Simulation summary

ωB97M-V//r2SCAN+rVV10 predicts that the ligand transfer F* + SiCl4 → Cl* + SiFCl3, which hands Cl to a top Hf atom (originally bonded to 6 F) on (100)-oriented HfF$_{4}$ surface (1.52 nm² surface cell) (remark: not checked against measurements) has an adsorption energy before reaction (negative if bound) of -0.62 eV, a ΔE (separated reactants → separated products) of -0.30 eV, a reaction energy before product desorption, relative to the separated reactants of -0.74 eV and a product desorption energy of 0.44 eV. ωB97M-V//r2SCAN+rVV10 gives the reaction O-Ta(NMe2)4* + H → O-Ta(NMe2)3(NMeCH2)* + H2 (hydrogen abstraction by a radical; following O-H* + Ta(NMe2)5 → O-Ta(NMe2)4* + HNMe2; the grafted Ta is bonded to one O of the surface) on α-cristobalite SiO$_{2}$(101) surface with a single-silanol density of 4.9 nm⁻² (1.63 nm² surface cell) (remark: not checked against measurements) an adsorption energy before reaction (negative if bound) of 0.17 eV, an energy of the separated products relative to the separated reactants of -0.63 eV, a reaction energy ΔE, separated reactants → adsorbed products (before desorption) of -0.67 eV and a desorption energy of the gaseous product of 0.04 eV.